Q: What does RPBE ΔSCF on r2SCAN+rVV10 geometries give for a surface Ru atom (bonded to 9 Ru, and to N of the adsorbate; 1.1 Å below the adsorbate-free surface's top heavy atom) beside intact adsorbed HNEtMe on 0.25 ML O(hcp)/Ru(0001)-(2×2) (coverage 0.99 × 10¹⁴ cm⁻²) (remark: its lab check passed, but had no case like this)?
A: The core-level Ru 3d5/2 binding energy (from the Fermi level, calibrated to one measured line) is 279.69 eV and the core-level Ru 3d5/2 binding-energy shift (relative to the substrate's own line) is -0.31 eV.